With DFT (r2SCAN), we obtain for tetragonal intermetallic FeNi15Cu4 in P4/n, No. 85 an E_f of 0.0 eV/atom.
Calculations on triclinic Mg13ZnGe14Sb27P in P1, No. 1 with HSEsol yield an E_f of -0.1 eV/atom.
Calculations on cubic ZnMo2O4 (zinc molybdenum oxide) in Fd-3m, No. 227 with r2SCAN+U yield an E_f of -1.9 eV/atom.
Calculations on orthorhombic PaTaO4F2 in Pnma, No. 62 with r2SCAN+rVV10 yield an E_f of -3.6 eV/atom.